{"compound": "Ga4NiCo2Ir (11-20) surface", "space_group": "No. 166", "system": "8.2 Å film", "method": "DFT-HSE06", "highest spin moment of any atom [μ_B]": 1.806}
{"compound": "SnTiZrS6", "system": "Br incorporated on the S sublattice (site 1 of 2) in a sheet, 1 in 24", "method": "DFT-r2SCAN", "highest spin moment of any atom [μ_B]": 0.144}
{"compound": "V3Ba2O9", "space_group": "No. 4", "system": "P incorporated on the vanadium sublattice (site 1 of 3), 1 in 6", "method": "DFT-r2SCAN", "remark": "doubtful: differences from other cells or methods may come from unequal k-meshes, smearings or other settings", "highest spin moment of any atom [μ_B]": 0.778}
{"compound": "FeSeO4", "space_group": "No. 31", "method": "DFT-r2SCAN", "remark": "not the ground state", "highest spin moment of any atom [μ_B]": 3.550}
{"compound": "VSCl", "space_group": "No. 12", "system": "2D sheet, 2 layers", "method": "DFT-r2SCAN", "highest spin moment of any atom [μ_B]": 1.833}
{"compound": "VCr4Te8", "space_group": "No. 164", "method": "HSE12s", "highest spin moment of any atom [μ_B]": 3.505}
{"compound": "Al5Mn (10-10) surface", "space_group": "No. 189", "system": "4.0 Å film", "method": "DFT-r2SCAN", "highest spin moment of any atom [μ_B]": 3.516}
{"compound": "Sr2PbO4-type SnCd2O4", "system": "Re incorporated on the Sn sublattice, 1 in 4", "method": "DFT-HSE06", "remark": "doubtful: differences from other cells or methods may come from unequal k-meshes, smearings or other settings", "highest spin moment of any atom [μ_B]": 1.802}